Simulation summary

r²SCAN + SOC run on Hg2As3Br [C2/c], holes (remark: The undoped crystal's own electrons and holes change the coefficient by 10 μV/K or more up to 10¹⁸ per cm³ at 900 K, and the second set's often at heavier doping and lower temperature too. Those values hang on the gap, and on giving electrons and holes the same relaxation time. r2SCAN usually makes a gap too narrow. HSE06 gives these bands a gap of 1.45 eV) finished: Seebeck coefficient at 600 K (doping 1e+18 per cm³) = 667 μV/K, Seebeck coefficient at 600 K (doping 1e+19 per cm³) = 469 μV/K, Seebeck coefficient at 600 K (doping 1e+20 per cm³) = 280 μV/K, Seebeck coefficient at 600 K (doping 1e+21 per cm³) = 127 μV/K
HSE06 + SOC run on CsAgBr2 [Cmcm], holes finished: Seebeck coefficient at 600 K (doping 1e+18 per cm³) = 717 μV/K, Seebeck coefficient at 600 K (doping 1e+19 per cm³) = 519 μV/K, Seebeck coefficient at 600 K (doping 1e+20 per cm³) = 320 μV/K, Seebeck coefficient at 600 K (doping 1e+21 per cm³) = 124 μV/K
r²SCAN + SOC run on lanthanum trifluoride [P63cm], holes finished: Seebeck coefficient at 600 K (doping 1e+18 per cm³) = 760 μV/K, Seebeck coefficient at 600 K (doping 1e+19 per cm³) = 562 μV/K, Seebeck coefficient at 600 K (doping 1e+20 per cm³) = 366 μV/K, Seebeck coefficient at 600 K (doping 1e+21 per cm³) = 187 μV/K
HSE06 + SOC run on CaIr2B2 [Fddd], holes finished: Seebeck coefficient at 600 K (doping 1e+18 per cm³) = 13 μV/K, Seebeck coefficient at 600 K (doping 1e+19 per cm³) = 13 μV/K, Seebeck coefficient at 600 K (doping 1e+20 per cm³) = 14 μV/K, Seebeck coefficient at 600 K (doping 1e+21 per cm³) = 26 μV/K
r²SCAN + SOC run on Ba3MoO6 [R-3], holes (remark: The holes are so heavy that they may hop rather than move in bands, which the calculation assumes) finished: Seebeck coefficient at 600 K (doping 1e+18 per cm³) = 844 μV/K, Seebeck coefficient at 600 K (doping 1e+19 per cm³) = 646 μV/K, Seebeck coefficient at 600 K (doping 1e+20 per cm³) = 448 μV/K, Seebeck coefficient at 600 K (doping 1e+21 per cm³) = 251 μV/K
HSE06 + SOC run on Na2ZnGeO4 [Pc], holes (remark: The holes are so heavy that they may hop rather than move in bands, which the calculation assumes) finished: Seebeck coefficient at 600 K (doping 1e+18 per cm³) = 851 μV/K, Seebeck coefficient at 600 K (doping 1e+19 per cm³) = 653 μV/K, Seebeck coefficient at 600 K (doping 1e+20 per cm³) = 455 μV/K, Seebeck coefficient at 600 K (doping 1e+21 per cm³) = 259 μV/K
r²SCAN + SOC run on lithium triniobate [C2/c], electrons in the conduction band finished: Seebeck coefficient at 600 K (doping 1e+18 per cm³) = -700 μV/K, Seebeck coefficient at 600 K (doping 1e+19 per cm³) = -502 μV/K, Seebeck coefficient at 600 K (doping 1e+20 per cm³) = -305 μV/K, Seebeck coefficient at 600 K (doping 1e+21 per cm³) = -118 μV/K
r²SCAN + SOC run on Y3NbO7 [P-1], electrons finished: Seebeck coefficient at 600 K (doping 1e+18 per cm³) = -720 μV/K, Seebeck coefficient at 600 K (doping 1e+19 per cm³) = -522 μV/K, Seebeck coefficient at 600 K (doping 1e+20 per cm³) = -324 μV/K, Seebeck coefficient at 600 K (doping 1e+21 per cm³) = -139 μV/K
HSE06 + SOC run on ordered Ga0.5Al0.5Sb [R3m], holes finished: Seebeck coefficient at 600 K (doping 1e+18 per cm³) = 506 μV/K, Seebeck coefficient at 600 K (doping 1e+19 per cm³) = 311 μV/K, Seebeck coefficient at 600 K (doping 1e+20 per cm³) = 140 μV/K, Seebeck coefficient at 600 K (doping 1e+21 per cm³) = 51 μV/K
r²SCAN + SOC run on zirconium pyroarsenate [C2/c], holes finished: Seebeck coefficient at 600 K (doping 1e+18 per cm³) = 772 μV/K, Seebeck coefficient at 600 K (doping 1e+19 per cm³) = 574 μV/K, Seebeck coefficient at 600 K (doping 1e+20 per cm³) = 376 μV/K, Seebeck coefficient at 600 K (doping 1e+21 per cm³) = 184 μV/K
r²SCAN + SOC run on BaTiSe3 [P63/mmc], holes (remark: The undoped crystal's own electrons and holes change the coefficient by 10 μV/K or more up to 10²¹ per cm³ at 300 K, up to 10²¹ at 600 K and up to 10²¹ at 900 K, and the second set's often at heavier doping and lower temperature too. Those values, of which some even have their sign reversed, hang on the overlap, and on giving electrons and holes the same relaxation time. r2SCAN can close a real gap. HSE06 gives these bands no gap) finished: Seebeck coefficient at 600 K (doping 1e+18 per cm³) = -13 μV/K, Seebeck coefficient at 600 K (doping 1e+19 per cm³) = -13 μV/K, Seebeck coefficient at 600 K (doping 1e+20 per cm³) = -7 μV/K, Seebeck coefficient at 600 K (doping 1e+21 per cm³) = 68 μV/K
HSE06 + SOC run on zinc perrhenate [P-3m1], electrons in the conduction band finished: Seebeck coefficient at 600 K (doping 1e+18 per cm³) = -812 μV/K, Seebeck coefficient at 600 K (doping 1e+19 per cm³) = -614 μV/K, Seebeck coefficient at 600 K (doping 1e+20 per cm³) = -415 μV/K, Seebeck coefficient at 600 K (doping 1e+21 per cm³) = -217 μV/K
r²SCAN + SOC run on AgP3S6 [P2/c], electrons in the conduction band finished: Seebeck coefficient at 600 K (doping 1e+18 per cm³) = -711 μV/K, Seebeck coefficient at 600 K (doping 1e+19 per cm³) = -513 μV/K, Seebeck coefficient at 600 K (doping 1e+20 per cm³) = -317 μV/K, Seebeck coefficient at 600 K (doping 1e+21 per cm³) = -141 μV/K
r²SCAN + SOC run on Sc2TiRh5B2 [P4/mbm], electrons (remark: The undoped crystal's own electrons and holes change the coefficient by 10 μV/K or more up to 10²¹ per cm³ at 300 K, up to 10²¹ at 600 K and up to 10²¹ at 900 K, and the second set's often at heavier doping and lower temperature too. Those values hang on the overlap, and on giving electrons and holes the same relaxation time. r2SCAN can close a real gap) finished: Seebeck coefficient at 600 K (doping 1e+18 per cm³) = -9 μV/K, Seebeck coefficient at 600 K (doping 1e+19 per cm³) = -9 μV/K, Seebeck coefficient at 600 K (doping 1e+20 per cm³) = -9 μV/K, Seebeck coefficient at 600 K (doping 1e+21 per cm³) = -9 μV/K
r²SCAN + SOC run on Zr(H2PO4)(PO4)·2H2O [P21], holes (remark: The holes are so heavy that they may hop rather than move in bands, which the calculation assumes) finished: Seebeck coefficient at 600 K (doping 1e+18 per cm³) = 800 μV/K, Seebeck coefficient at 600 K (doping 1e+19 per cm³) = 602 μV/K, Seebeck coefficient at 600 K (doping 1e+20 per cm³) = 403 μV/K, Seebeck coefficient at 600 K (doping 1e+21 per cm³) = 208 μV/K
HSE06 + SOC run on Ba2Cu2HfS5 [C2/m], electrons in the conduction band finished: Seebeck coefficient at 600 K (doping 1e+18 per cm³) = -550 μV/K, Seebeck coefficient at 600 K (doping 1e+19 per cm³) = -354 μV/K, Seebeck coefficient at 600 K (doping 1e+20 per cm³) = -175 μV/K, Seebeck coefficient at 600 K (doping 1e+21 per cm³) = -47 μV/K
HSE06 + SOC run on rhombohedral cadmium titanium oxide, electrons in the conduction band finished: Seebeck coefficient at 600 K (doping 1e+18 per cm³) = -774 μV/K, Seebeck coefficient at 600 K (doping 1e+19 per cm³) = -576 μV/K, Seebeck coefficient at 600 K (doping 1e+20 per cm³) = -378 μV/K, Seebeck coefficient at 600 K (doping 1e+21 per cm³) = -179 μV/K
HSE06 + SOC run on RbCuC2 [P42/mmc], electrons in the conduction band finished: Seebeck coefficient at 600 K (doping 1e+18 per cm³) = -530 μV/K, Seebeck coefficient at 600 K (doping 1e+19 per cm³) = -338 μV/K, Seebeck coefficient at 600 K (doping 1e+20 per cm³) = -189 μV/K, Seebeck coefficient at 600 K (doping 1e+21 per cm³) = -83 μV/K
HSE06 + SOC run on ordered Mg0.5Cd0.5GeAs2 [I-4], holes finished: Seebeck coefficient at 600 K (doping 1e+18 per cm³) = 541 μV/K, Seebeck coefficient at 600 K (doping 1e+19 per cm³) = 350 μV/K, Seebeck coefficient at 600 K (doping 1e+20 per cm³) = 190 μV/K, Seebeck coefficient at 600 K (doping 1e+21 per cm³) = 79 μV/K
HSE06 + SOC run on NbO(AsO4) [P4/n], holes finished: Seebeck coefficient at 600 K (doping 1e+18 per cm³) = 825 μV/K, Seebeck coefficient at 600 K (doping 1e+19 per cm³) = 627 μV/K, Seebeck coefficient at 600 K (doping 1e+20 per cm³) = 429 μV/K, Seebeck coefficient at 600 K (doping 1e+21 per cm³) = 232 μV/K
HSE06 + SOC run on La3BiTe3 [R-3], holes finished: Seebeck coefficient at 600 K (doping 1e+18 per cm³) = 324 μV/K, Seebeck coefficient at 600 K (doping 1e+19 per cm³) = 382 μV/K, Seebeck coefficient at 600 K (doping 1e+20 per cm³) = 198 μV/K, Seebeck coefficient at 600 K (doping 1e+21 per cm³) = 44 μV/K
r²SCAN + SOC run on TiRuRhAl [F-43m], holes (remark: The undoped crystal's own electrons and holes change the coefficient by 10 μV/K or more up to 10¹⁹ per cm³ at 300 K, up to 10²⁰ at 600 K and up to 10²⁰ at 900 K, and the second set's often at heavier doping and lower temperature too. Those values, of which some even have their sign reversed, hang on the gap, and on giving electrons and holes the same relaxation time. HSE06 gives these bands a gap of 0.45 eV) finished: Seebeck coefficient at 600 K (doping 1e+18 per cm³) = -19 μV/K, Seebeck coefficient at 600 K (doping 1e+19 per cm³) = 0 μV/K, Seebeck coefficient at 600 K (doping 1e+20 per cm³) = 104 μV/K, Seebeck coefficient at 600 K (doping 1e+21 per cm³) = 52 μV/K
r²SCAN + SOC run on BaCaMgP2 [Cmc21], electrons in the conduction band finished: Seebeck coefficient at 600 K (doping 1e+18 per cm³) = -498 μV/K, Seebeck coefficient at 600 K (doping 1e+19 per cm³) = -303 μV/K, Seebeck coefficient at 600 K (doping 1e+20 per cm³) = -135 μV/K, Seebeck coefficient at 600 K (doping 1e+21 per cm³) = -63 μV/K
r²SCAN + SOC run on ordered Ba0.5Sr1.5Ge [Pmc21], holes (remark: The undoped crystal's own electrons and holes change the coefficient by 10 μV/K or more up to 10¹⁸ per cm³ at 600 K and up to 10¹⁹ at 900 K, and the second set's often at heavier doping and lower temperature too. Those values, of which some even have their sign reversed, hang on the gap, and on giving electrons and holes the same relaxation time. r2SCAN usually makes a gap too narrow. HSE06 gives these bands a gap of 0.54 eV) finished: Seebeck coefficient at 600 K (doping 1e+18 per cm³) = 162 μV/K, Seebeck coefficient at 600 K (doping 1e+19 per cm³) = 324 μV/K, Seebeck coefficient at 600 K (doping 1e+20 per cm³) = 160 μV/K, Seebeck coefficient at 600 K (doping 1e+21 per cm³) = 73 μV/K
HSE06 + SOC run on Bi3O3(AsO4) [R3m], holes finished: Seebeck coefficient at 600 K (doping 1e+18 per cm³) = 774 μV/K, Seebeck coefficient at 600 K (doping 1e+19 per cm³) = 575 μV/K, Seebeck coefficient at 600 K (doping 1e+20 per cm³) = 377 μV/K, Seebeck coefficient at 600 K (doping 1e+21 per cm³) = 181 μV/K
HSE06 + SOC run on AgSCN [C2/c], holes finished: Seebeck coefficient at 600 K (doping 1e+18 per cm³) = 653 μV/K, Seebeck coefficient at 600 K (doping 1e+19 per cm³) = 455 μV/K, Seebeck coefficient at 600 K (doping 1e+20 per cm³) = 260 μV/K, Seebeck coefficient at 600 K (doping 1e+21 per cm³) = 93 μV/K
r²SCAN + SOC run on CuBO2 [I-42d], holes (remark: The undoped crystal's own electrons and holes change the coefficient by 10 μV/K or more up to 10¹⁹ per cm³ at 900 K, and the second set's often at heavier doping and lower temperature too. Those values, of which some even have their sign reversed, hang on the gap, and on giving electrons and holes the same relaxation time. r2SCAN usually makes a gap too narrow. HSE06 gives these bands a gap of 2.85 eV; The holes are so heavy that they may hop rather than move in bands, which the calculation assumes) finished: Seebeck coefficient at 600 K (doping 1e+18 per cm³) = 893 μV/K, Seebeck coefficient at 600 K (doping 1e+19 per cm³) = 701 μV/K, Seebeck coefficient at 600 K (doping 1e+20 per cm³) = 503 μV/K, Seebeck coefficient at 600 K (doping 1e+21 per cm³) = 305 μV/K
r²SCAN + SOC run on BaPb [Cmcm], holes (remark: The undoped crystal's own electrons and holes change the coefficient by 10 μV/K or more up to 10²¹ per cm³ at 300 K, up to 10²¹ at 600 K and up to 10²¹ at 900 K, and the second set's often at heavier doping and lower temperature too. Those values, of which some even have their sign reversed, hang on the overlap, and on giving electrons and holes the same relaxation time. r2SCAN can close a real gap. HSE06 gives these bands no gap) finished: Seebeck coefficient at 600 K (doping 1e+18 per cm³) = -15 μV/K, Seebeck coefficient at 600 K (doping 1e+19 per cm³) = -15 μV/K, Seebeck coefficient at 600 K (doping 1e+20 per cm³) = -14 μV/K, Seebeck coefficient at 600 K (doping 1e+21 per cm³) = -2 μV/K
r²SCAN + SOC run on zincblende Ge0.5Si0.5 [F-43m], holes (remark: The undoped crystal's own electrons and holes change the coefficient by 10 μV/K or more up to 10¹⁹ per cm³ at 900 K, and the second set's often at heavier doping and lower temperature too. Those values hang on the gap, and on giving electrons and holes the same relaxation time. r2SCAN usually makes a gap too narrow. HSE06 gives these bands a gap of 1.04 eV) finished: Seebeck coefficient at 600 K (doping 1e+18 per cm³) = 544 μV/K, Seebeck coefficient at 600 K (doping 1e+19 per cm³) = 354 μV/K, Seebeck coefficient at 600 K (doping 1e+20 per cm³) = 180 μV/K, Seebeck coefficient at 600 K (doping 1e+21 per cm³) = 61 μV/K
r²SCAN + SOC run on PtSnSe4 [P2/m], holes (remark: The undoped crystal's own electrons and holes change the coefficient by 10 μV/K or more up to 10¹⁸ per cm³ at 600 K and up to 10¹⁹ at 900 K, and the second set's often at heavier doping and lower temperature too. Those values hang on the gap, and on giving electrons and holes the same relaxation time. r2SCAN usually makes a gap too narrow. HSE06 gives these bands a gap of 0.86 eV) finished: Seebeck coefficient at 600 K (doping 1e+18 per cm³) = 300 μV/K, Seebeck coefficient at 600 K (doping 1e+19 per cm³) = 340 μV/K, Seebeck coefficient at 600 K (doping 1e+20 per cm³) = 164 μV/K, Seebeck coefficient at 600 K (doping 1e+21 per cm³) = 56 μV/K
HSE06 + SOC run on AgCu2TaS4 [P-42m], holes finished: Seebeck coefficient at 600 K (doping 1e+18 per cm³) = 669 μV/K, Seebeck coefficient at 600 K (doping 1e+19 per cm³) = 471 μV/K, Seebeck coefficient at 600 K (doping 1e+20 per cm³) = 278 μV/K, Seebeck coefficient at 600 K (doping 1e+21 per cm³) = 111 μV/K
HSE06 + SOC run on AgZrF5 [Immm], holes finished: Seebeck coefficient at 600 K (doping 1e+18 per cm³) = 805 μV/K, Seebeck coefficient at 600 K (doping 1e+19 per cm³) = 606 μV/K, Seebeck coefficient at 600 K (doping 1e+20 per cm³) = 408 μV/K, Seebeck coefficient at 600 K (doping 1e+21 per cm³) = 208 μV/K